Simulation summary

W4Se7Te (space group P3m1) (-3% biaxial strain in the (0001) plane) was studied in SevenNet-0+D3(BJ) (machine-learned potential), where its volume equals 20.1 Å³ per atom.
monoclinic ordered TaWS2.5Se1.5 (space group Cm, no. 8) (+4.5% biaxial strain in the (100) plane) was studied in r2SCAN, where its density of states within about 0.4 eV of the Fermi level equals 0.361 states/eV per atom.
An atomically thin sheet of CoMoS2Se2 (+3% uniaxial strain in its plane, at right angles to a shortest lattice vector, other dimensions held) was studied in PBEsol, where its net moment equals 0.16 μB per atom.
PbIrPAs (space group P3m1) was studied in r2SCAN, where its energy of formation equals -0.05 eV per atom.
rock-salt AlSb (at 0.5 GPa) was studied in PBE, where its density of states within about 0.2 eV of the Fermi level equals 0.577 states/eV per atom, its mean Fermi velocity equals 8.758 10⁵ m/s and its enthalpy relative to the wurtzite structure equals 192.3 meV/atom.
Within GW (G₀W₀@PBE), tetragonal CsKMgSe2 (space group P-4m2, no. 115) is found to have a calculated smallest direct gap of 3.013 eV.
Within PW91, tetragonal ordered Sc0.5In0.5N (space group P-4m2, no. 115) is found to have a calculated smallest direct gap of 1.825 eV.
trigonal ordered Cd0.5Zn0.5Te (space group P3m1, no. 156) (-3% biaxial strain in the (0001) plane) was studied in bond-order (force field) (remark: without LO-TO splitting), where its top optical phonon equals 237 cm⁻¹.
Within PET-OMAD-S (machine-learned potential), α-CsSnI3 (space group Pm-3m, no. 221) (-0.8% uniaxial strain along [001]) is found to have an energy relative to the unstrained cell of 0.373 meV/atom and a uniaxial stress, positive in tension of -0.341 GPa.
Within PBE, rhombohedral ordered Sn0.2Si0.8C (space group R3m, no. 160) is found to have a mean electron mass of 0.36 electron masses.
Within PBE, an atomically thin sheet of ordered W0.5Mo0.5O3 (-2.4% uniaxial strain along a shortest lattice vector) is found to have a transverse strain in the plane of 0.602 %.
Within HSE06@PBE, trigonal ordered W0.5Mo0.5Se0.5Te1.5 (space group P3m1, no. 156) (at 1 GPa) is found to have a calculated smallest direct gap of 1.316 eV.
Within PBE, monoclinic AuB3P3 (space group Pm, no. 6) is found to have an energy of formation of 0.15 eV per atom.
tetragonal Na4SnS4 (space group P-421c, no. 114) (+2% uniaxial strain along [110], other dimensions held) was studied in PET-OMAD-S (machine-learned potential), where its energy relative to the unstrained cell equals 1.100 meV/atom and its uniaxial stress, positive in tension equals 0.724 GPa.
Within r2SCAN, α-Ti (space group P63/mmc) is found to have a density of states within about 0.2 eV of the Fermi level of 0.903 states/eV per atom.
tetragonal ordered Sc0.75Al0.25N (space group P4/mmm, no. 123) (-2.4% uniaxial strain along [110]) was studied in PET-OMAD-S+D3(BJ) (machine-learned potential), where its lowest optical phonon at the zone centre (negative if imaginary) equals 110.8 cm⁻¹.
cubic Ag3Bi (space group Pm-3m, no. 221) was studied in WC, where its lowest optical phonon at the zone centre (negative if imaginary) equals 75.89 cm⁻¹.
Within PBE, cubic Cs2PtAuO6 (space group Fm-3m, no. 225) is found to have a density of states within about 0.2 eV of the Fermi level of 1.241 states/eV per atom.
La3YO6 (space group Pm) was studied in PBE, where its volume equals 15.9 Å³ per atom.
Na2Hf3Cl8 (space group R3m) (+1.5% biaxial strain in the (11-20) plane) was studied in r2SCAN, where its volume equals 23.4 Å³ per atom.
Measurements on Rb3Sb (cubic, Li3Bi type, Fm-3m) find a band gap of 1.0 eV (p-type). Within PBE0@PBE, hexagonal Rb3Sb (+2.4% biaxial strain in the (0001) plane, other dimensions held) is found to have a calculated smallest direct gap of 1.305 eV.
Within revTPSS, monoclinic ordered Sn0.25Ge0.5Si0.25 (space group Cm, no. 8) (Cm order with 50% unlike pairs) (remark: doubtful: it includes the strain energy of another functional's geometry) is found to have an energy of formation of 0.08 eV per atom.
Within PBE0@PBE, an atomically thin sheet of BaBi2Te4 is found to have a calculated smallest direct gap of 2.453 eV.
Within PBE, ZrN (space group P63/mmc) (-1% biaxial strain in the (0001) plane) is found to have a lowest optical phonon at the zone centre (negative if imaginary) of 174.5 cm⁻¹.